Simulation summary

DFT-HSE06 run on MgO in Fm-3m, interstitial He, in the lowest form on its migration path (remark: not checked against measurements) finished: relaxation volume in charge state 0 = 6.7 Å³
DFT-r2SCAN run on TiN in Fm-3m, interstitial P, most stable site, P takes a site of N and pushes that atom out, P next to 6 Ti and 2 N, host N displaced off the lattice sites (remark: rough, from a coarse k-mesh) finished: relaxation volume = 23.1 Å³
DD-r2SCAN run on GaN, Fe-Sn pair (Fe_Ga–Sn_Ga), lowest-energy configuration for each charge state (remark: not checked against measurements) finished: relaxation volume in charge state 0 = 9.1 Å³, slope of the defect formation energy versus biaxial strain in the (001) plane (tensile positive) for charge state 0 = -204 meV/%, strain derivative of the defect formation energy for uniaxial stress along [100] (tensile strain positive), charge state 0, minimum over defect orientations = -77 meV/%, rate of change of the formation energy with uniaxial-stress tensile strain along [100], q = 0, highest value over orientations = -64 meV/%
DD-r2SCAN run on zinc-blende GaAs in F-43m, Te on As's site next to interstitial H, in its lowest form at each charge finished: relaxation volume in charge state 0 = 15.6 Å³, slope of the defect formation energy versus biaxial strain in the (001) plane (tensile positive) for charge state 0 = -83 meV/%, strain derivative of the defect formation energy for uniaxial stress along [110] (tensile strain positive), charge state 0, minimum over defect orientations = -43 meV/%, rate of change of the formation energy with uniaxial-stress tensile strain along [110], q = 0, highest value over orientations = -39 meV/%